Computed values

| Crystal | Case | Functional | Breaking cobalt–chlorine bond distance [angstrom] | Mayer bond order of the breaking Co–Cl bond | Breaking silicon–hydrogen bond distance [angstrom] | Mayer bond order of the breaking Si–H bond | Interatomic distance R(Co-H) of the incipient bond [angstrom] | MBO of the forming Co–H bond |
|---|---|---|---|---|---|---|---|---|
| transition state of the gas-phase ligand exchange Co(tmeda)Cl2 + SiH(CH3)3 → CoH(tmeda)Cl + SiCl(CH3)3 | quartet path; tmeda: tetramethylethylenediamine | ωB97X-D3(BJ) | 2.40 | 0.45 | 1.71 | 0.47 | 1.69 | 0.45 |